Simulation summary

formula, space group, system, functional, remark, result, measured
CsCdI3, "Pm-3m, #221", -, SevenNet-0 (machine-learned potential), -, bulk modulus 20 GPa, -
SnSiC2, "R3m, #160", -, PET-MAD-S 1.6+D3(BJ) (machine-learned potential), -, volume 13.1 Å³ per atom, -
InGaS2, "P-3m1, #164", -, PBE+D3(BJ), -, volume 23.8 Å³ per atom, -
ZnGa6SiN8, "Pm, #6", at 9 GPa, PET-OMat-S (machine-learned potential), -, volume 10.9 Å³ per atom, -
Sc2GaAlN4, "P3m1, #156", -2% biaxial strain in the (0001) plane, LAK, -, calculated band gap 3.55 eV, -
CdHg2ZnS4, "Cm, #8", +4.5% shear strain between [010] and [100], PBEsol0, -, calculated band gap 1.81 eV, -
CdZnSeTe, "Pmm2, #25", -, HSE06, -, calculated smallest direct gap 1.280 eV, -
tetragonal LaOF, "P4/nmm, #129", -3.6% uniaxial strain along [110], PBE+D3, -, "energy relative to the unstrained cell 11.91 meV/atom; uniaxial stress, positive in tension -6.527 GPa", -
CoAuCu, "P3m1, #156", -, EAM (force field), -, volume 13.6 Å³ per atom, -
WTe2, -, "2D form, -0.5% biaxial strain in its plane", Stillinger-Weber (force field), -, lowest optical phonon at the zone centre (negative if imaginary) 111.2 cm⁻¹, -
GaSe, -, "2D form, +1.6% biaxial strain in its plane", PBE+D4, -, calculated smallest direct gap 1.873 eV, -
AlBN2, "P3m1, #156", -1.2% biaxial strain in the (0001) plane, HSE06, -, calculated band gap 5.35 eV, -
AuInSe2, "P3m1, #156", -, SevenNet-0 (machine-learned potential), -, formation energy -0.34 eV per atom, -
Mn2HgCd, Fm-3m, -, LDA (VWN), -, magnetic moment 0.00 μB per atom, -
MoSi2-type Au2Al, "I4/mmm, #139", -, rev-vdW-DF2, -, lowest optical phonon at the zone centre (negative if imaginary) 88.69 cm⁻¹, -
Na2Ca2SbAs, "Pmm2, #25", -, MACE-MPA-0 (machine-learned potential), doubtful: it relaxed to a cell whose proportions differ from the given one's by over 8%, lowest optical phonon at the zone centre (negative if imaginary) -43.68 cm⁻¹, -
RuCoPdSi6, "Imm2, #44", -, r2SCAN, -, density of states within about 0.2 eV of the Fermi level 0.182 states/eV per atom, -
Ga4AsSb2P, Pm, -, r2SCAN, -, density 5.195 g/cm³; mean distance to the nearest neighbour 2.463 Å; lattice constant a 7.166 Å; lattice constant b 4.139 Å; lattice constant c 7.180 Å; β of the conventional cell 109.4 °, -
Nb2Mo, "P-3m1, #164", -, PBE, doubtful, mean Fermi velocity 5.579 10⁵ m/s, -
ZrPdGe2Si2, C2, -, MACE-MPA-0 (machine-learned potential), -, lowest optical phonon at the zone centre (negative if imaginary) -69.98 cm⁻¹, -
ZnAuScO4, "R3m, #160", -, MACE-MPA-0 (machine-learned potential), -, lowest optical phonon at the zone centre (negative if imaginary) -134.4 cm⁻¹, -
Nb3WO8, "P2/m, #10", +1% biaxial strain in the (001) plane, r2SCAN, -, lattice constant a 5.009 Å; lattice constant b 2.858 Å; lattice constant c 9.804 Å; density 6.987 g/cm³; mean distance to the nearest neighbour 1.997 Å; shortest distance from Nb to its first shell of neighbours 2.000 Å, -
CuPt-ordered In2PAs, "R3m, #160", -1% biaxial strain in the (0001) plane, SCAN, -, calculated band gap 0.44 eV, -
TiWO5, "I4mm, #107", at 12 GPa, LDA, -, volume 15.6 Å³ per atom, -
Sc2Sb2SeTe5, Pm, -, PBE, -, volume 31.7 Å³ per atom, -
Cu5Co3, P-6m2, -, PBEsol, -, magnetic moment 0.62 μB per atom, -
WCrSiN, "Pmm2, #25", -, LDA, -, density of states within about 0.2 eV of the Fermi level 0.550 states/eV per atom; mean Fermi velocity 2.673 10⁵ m/s; largest spin moment on one atom 0.000 μB, -
1T-HfSe2, -, -1% biaxial strain in the (0001) plane, PBE0, -, calculated band gap 1.45 eV, unstrained HfSe2 (P-3m1): band gap = 1.1 eV
AlB3As4, "Imm2, #44", -, r2SCAN+D3(BJ), -, density 4.743 g/cm³; mean distance to the nearest neighbour 2.081 Å; lattice constant a 3.509 Å; lattice constant b 24.66 Å; lattice constant c 5.812 Å; mean distance from the As site to its first shell of neighbours 2.063 Å, -
WCrGe2Si2, Amm2, +2% biaxial strain in the (001) plane, SevenNet-0 (machine-learned potential), -, "energy relative to the unstrained cell 8.529 meV/atom; mean in-plane stress, positive in tension 4.844 GPa", -
Ge3SiO8, "C2/m, #12", -, PBEsol, -, electron effective mass 0.29 electron masses, -
In2SeS, "P-6m2, #187", -, PBE+D3(BJ), -, hole mass (harmonic mean over directions) 0.173 m_e, -